Calculated properties

r2SCAN predicts that PdAg2S (space group Cmcm) has an elastic shear modulus of 15.3 GPa and a Young modulus of 43.4 GPa.